(310)-oriented LiFeCr4S8 surface (F-43m) by DFT (r2SCAN) -> surface energy per unit area 0.9 J/m2
(100)-oriented BaHgSnTe4 surface (Fdd2) by r²SCAN+rVV10 -> surface energy per unit area 0.4 J/m2
TaOI2Br (Cm), (40-1) surface by r²SCAN+rVV10 -> surface energy per unit area 0.1 J/m2
(112)-oriented Ca2RuNbO7 surface (Ima2) by DFT (r2SCAN) -> surface energy per unit area 1.1 J/m2